First-principles data

a-InGaZnO4 (low density, 5.24 g/cc), O atom (bonded to 2 In and 1 Ga at 1.82 to 2.12 Å), defect-free, melt-quenched sample 4 / LAK on r2SCAN geometries (remark: such values missed their lab check; a learned potential made the glass) / nuclear quadrupole coupling constant C_Q of ¹⁷O 5.19 MHz